DFT results

Formula, Symmetry, System, Method, Remark, Result
amorphous InGaZnO4 of low density (5.24 g/cm³), -, "O atom (bonded to 2 Ga and 1 Zn; 3.52 Å from the defect) at an O vacancy holding one H (charge -1; as H on metal; the missing O was bonded to 1 In and 2 Zn; nearest metals Zn at 1.9 Å, In at 2.4 Å, Zn at 2.8 Å, Ga at 3.2 Å and Ga at 3.4 Å)", r2SCAN, "not checked against measurements; a learned potential made the glass; metals trap two of the electrons, and in HSE06 such forms are almost never as stable as charge +1; without the cell's charged background, about 0.2 eV higher per unit of positive charge; with the core hole its sign may differ", O 1s BE shift (initial state only) vs. mean O BE of the defect-free film -0.48 eV; change in the atom's initial-state O 1s binding energy on introducing the defect -0.50 eV
transfer of one oxygen atom from adsorbed MoO₂Cl to the Mo/N-terminated β-Mo₂N(001) surface to leave adsorbed MoOCl, -, -, harmonic transition-state theory on r²SCAN+rVV10//rev-vdW-DF2, the same calculation in rev-vdW-DF2 missed its lab check on barriers, "log10 k_fwd (s⁻¹) at 200 °C 3.1; log10 k_fwd (s⁻¹) at 300 °C 4.8; log10 k_fwd (s⁻¹) at 400 °C 6.0; lg(k_rev/s⁻¹) at 300 °C, site-normalised, unit coverages 6.8"
monoclinic hafnia, -, "Co interstitial defect (Coᵢ), charge +3, spin 1, about Ci symmetry, nucleus: Hf with 7 O at 2.03 to 2.24 Å, 3.0 Å from the atom with the most spin, mean of 2 alike", HSE06, hardly checked against measurements for such a metal; the isotropic part lacks core polarization, smallest-magnitude principal value of the ¹⁷⁷Hf hyperfine tensor 6.15 MHz; ¹⁷⁷Hf A-tensor eigenvalue of intermediate magnitude 6.59 MHz; principal component of A(¹⁷⁷Hf) with the largest absolute value 8.10 MHz
a 4-atom W cluster on α-cristobalite SiO2(101) with 4.9 Si-CH3 per nm², -, "lowest form found, unreacted with the surface", PBEsol, the same calculation in r2SCAN+rVV10 missed its lab check; rests on an intact structure that is metastable against reacting with the surface, energy gain per atom on clustering of isolated adatoms (positive if clustering is favorable) 4.38 eV; detachment energy of one atom to an isolated adatom 6.10 eV
iron, Im-3m, "(110) cleavage, interlayer spacing 1.97 Å at the cleavage plane", RPBE on rescaled PBEsol geometries, not checked against measurements, ideal work of separation to form two surfaces relaxed with (1×1) periodicity 4.41 J m⁻²; unrelaxed work of separation (both surfaces combined) 4.41 J m⁻²; σ_max of the rigid traction–separation curve (estimated at the PBEsol peak position) 30.0 GPa
monoclinic zirconium dioxide, -, "W atom occupying a Zr lattice site (W_Zr), spin-polarized, total moment 0 μB at charge state +2 and 1 μB at charge state +1", HSE06, such energies were too low in their lab check, "E_em for electron capture at q = +2 (vertical, if radiative) 1.41 eV; vertical excitation energy from the defect level to the CBM, initial charge state +1 3.23 eV"
Si(100)-(2×1):F with one F on each dimer atom, -, "etch step (*Ge)2SiF2 → the surface without it + SiF2(g) (SiF2 leaving; once the site has reacted with 1 F2; Ge in place of three of the site's Si neighbours), 1.18 nm² surface cell", RPBE//r²SCAN+rVV10, r2SCAN+rVV10 missed its lab check on barriers; a lower path may exist; no saddle was found, "activation energy E_a 1.50 eV; overall activation energy with desorption included, taken as the largest climb from any state to a later one 1.63 eV"
rhodium metal, Fm-3m, "unsupported (110) film with a thickness of 0.4 nm, made, 3-layer slab", PBEsol on rescaled r²SCAN geometries, this method missed its lab check on elements' work functions, work function Φ 4.49 eV
aluminum nitride, -, "C interstitial defect (Cᵢ), charge 0, spin 1, about Cs symmetry, nucleus: N with 1 C at 1.31 Å and 2 Al at 1.81 to 1.86 Å, 1.31 Å from the atom with the most spin", HSE06, the ground state is unsure, ¹⁴N Fermi contact hyperfine constant 7.94 MHz; dipolar hyperfine coupling T of ¹⁴N (A∥ = A_iso + 2T) 9.18 MHz; ¹⁴N NQCC 1.30 MHz; η_EFG 0.48; atomic spin population (Voronoi partitioning) 0.649 electrons; spin-up minus spin-down s occupation in the atom's PAW sphere 0.013 electrons
gas-phase reaction B(OH)2 → B(OH) + OH, -, -, a collision-limit estimate on CCSD(T)//PBE0-D3(BJ), not checked against measurements, upper bound on log10(k∞/s⁻¹) at 200 °C -26.4; upper bound on log10(k∞/s⁻¹) at 300 °C -18.7; upper bound on log10(k∞/s⁻¹) at 400 °C -13.3
amorphous Ta₂O₅ with 4.7×10¹⁴ OH/cm², -, "reaction aniline → NHPh* + H* (by N-H scission), 1.27 nm² supercell", r²SCAN+rVV10, one patch of a glass that a learned potential made; the slab has a lower form, Bader charge of the reacting Ta atom at the transition state 3.00 e; Bader charge of the reacting O atom at the transition state -1.24 e; Bader charge of the reacting N atom at the transition state -1.30 e; Bader charge of the reacting H atom at the transition state 0.61 e
CaTiO₃ perovskite (2 Nb_Ti + 1 Ca vacancy per 8 f.u.), -, "minimum-energy configuration among those sampled, fully optimized, P1 symmetry, a ≤ b ≤ c in pseudocubic notation, monodomain, clamped-cell response at 0 K", r²SCAN+rVV10 with PBEsol's Born charges and ε∞, "this method missed its lab check; the cell is polar, so this may be a frozen ferroelectric's response; r2SCAN+rVV10 overestimates undoped CaTiO3's permittivity", average static dielectric constant 107; total (electronic + ionic) dielectric constant along a 128; static dielectric tensor component ε_bb 106; c-axis static κ 87.1
"lanthanum-doped ZrO₂ in the polar Pca2_1 phase, La on 6.25% of cation sites with compensating V_O on 1.56% of O sites", -, "stress-free, one Zr₃₀La₂O₆₃ SQS, monodomain, 1 = long axis, 3 = polarization direction with fluorite as the nonpolar reference", r²SCAN+rVV10, -, e33 (clamped-ion) 0.61 C/m²; relaxed-ion minus clamped-ion piezoelectric constant e33 -2.29 C/m²; elastic constant C33 without internal-strain relaxation 408 GPa
4H-silicon carbide, P6₃mc, "N-O pair (Nᵢ–Oᵢ), 4H polytype, charge +2, spin 1/2, about Cs symmetry, nucleus: Si with 1 N at 1.68 Å, 1 O at 1.74 Å and 2 C at 1.77 Å, 1.68 Å from the atom with the most spin", HSE06, the isotropic part lacks core polarization, isotropic HFCC of ²⁹Si 20.2 MHz; anisotropic part b of the silicon-29 hyperfine interaction (where A∥ = a + 2b) -0.49 MHz
one additional Cl atom incorporated in an amorphous Ta₄N₅ matrix, -, "in one cell, at the most stable site, with nearby atoms Ta 2.52, Ta 2.54, N 2.65, N 2.65, N 2.73, Ta 2.73, Ta 2.96, Ta 3.17, Ta 3.20 Å away, without zero-point energy", PBEsol on rescaled r²SCAN geometries, "not checked against measurements; the glass itself settled at a site, which makes this unsure; a most stable site has a host atom moved to another place, and a lower one may have been missed; a learned potential made the glass", dissolution energy per atom from gaseous Cl₂ at the most stable site -0.76 eV
wurtzite AlN with Zn on 4.17% of the cation sites and Ta on 2.08% of the cation sites, -, "stress-free, one quasi-random Al45Zn2TaN48 cell", HSE06 on r²SCAN+rVV10 geometries, this method missed its lab check, calculated band gap (counting any defect levels) 4.19 eV
the gas-phase reaction Ir(EtCp)(chd) → Ir(cyclo[C(CH2)CHCHCHCH])(chd) + CH3, -, "chd: 1,3-cyclohexadiene", ωB97M-V//PBE0-D3(BJ), not checked against measurements, reaction enthalpy Δ_rH at T = 298 K 343.7 kJ/mol
dissociation of adsorbed cyclo[CH₂CH₂CH₂CH₂CH₂] into cyclo[CH₂CH₂CH₂CH₂CH]* and H* on W(110), -, -, r²SCAN+rVV10//rev-vdW-DF2, not checked against measurements, "reaction energy E_rxn, non-interacting separate adsorbates -1.07 eV"
slab of Si₀.₅Ge₀.₅(100)-(2×1) with each dimer atom's dangling bond saturated by one Cl and a further 0.8 O atoms adsorbed per nm², -, 1.23 nm² surface cell, r²SCAN+rVV10, "a rebuilt layer, which a real surface needn't reach; one random arrangement of the alloy; this method missed its lab check on level shifts", "vacuum level shift relative to the unmodified surface, referenced to the electrostatic potential deep in the slab 0.00 eV"
gas-phase reaction Al(CH3CH(CH3)O)(C2H5)2 → Al(CH3CH(CH3)O)(C2H5)(CH2) + CH3, -, -, a collision-limit estimate on CCSD(T)//PBE0-D3(BJ) with Lindemann falloff, not checked against measurements, "log k upper limit (base 10, k in s⁻¹) at 300 °C and 100 Pa N₂ -11.8"
aqueous equilibrium [SbCl3(OH)]⁻ + Cl⁻ + H⁺ ⇌ [SbCl4(H2O)]⁻, -, -, ωB97M-V/SMD//B3LYP-D4 with 12 explicit outer waters plus a DLPNO-CCSD(T) correction found without them, "not checked against measurements, and ωB97M-V/SMD's mean absolute error on binding constants is 1.8 log units", common logarithm of the reaction equilibrium constant at 25 °C -1.1
"CH₃OH(ads) → CH₃(ads) + OH(ads) on NiSi(010) (Ni–Si termination, axis order b < a < c)", -, -, RPBE//rev-vdW-DF2, -, activation energy (E_a) relative to the adsorbed reactant state 1.02 eV; saddle-point energy with respect to the gaseous reactant 0.80 eV
free-standing (101)-cut membrane of rutile-structured TiO₂ (P42/mnm) comprising 6 cationic layers, -, "2×1 cell, with 2 × (O replaced by 2 F) on each face per 50 Å² cell", LDA on r²SCAN+rVV10 geometries, not checked against measurements, "specific surface energy (mean of both faces, relative to the crystal and free HF and H2O at 0 K) 0.03 J m⁻²; reaction energy relative to the bare film per O replaced by 2 F, consuming HF and releasing H₂O (negative if favorable) -2.089 eV; unsigned vacuum potential jump ΔV_vac between opposite faces 0.00 eV"
clean TiN (100) facet, -, "full inhibitor layer of pivalic acid (bound by tBuCOOH → C5H9O2* + ½ H2), surface cell area 1.78 nm², 3.9 molecules nm⁻²", rev-vdW-DF2//r²SCAN+rVV10, r2SCAN+rVV10 missed its lab check on layers' densities and losses; its electronic state is in doubt, average energy change of the reaction per molecule -2.06 eV; energy change on re-adsorption of the most loosely bound inhibitor molecule -0.55 eV